Simulation summary

clean monoclinic ZrO2(-111) slab, surface Zr atom (bonded to 6 O, and to Si of the adsorbate; 0.9 Å below the adsorbate-free surface's top heavy atom) beside reacted Si2H6 (split into SiH3 (on O) and SiH3 (on Zr)), coverage 0.75 per nm² | PBEsol ΔSCF on r²SCAN+rVV10 geometries (remark: its lab check passed, but had no case like this; its calibration, in a metal, may not carry over; other products may be lower; less sure for a transition metal in a compound) | BE(Zr 3d5/2) relative to E_vac of the surface prior to adsorption (single-line experimental calibration) 186.06 eV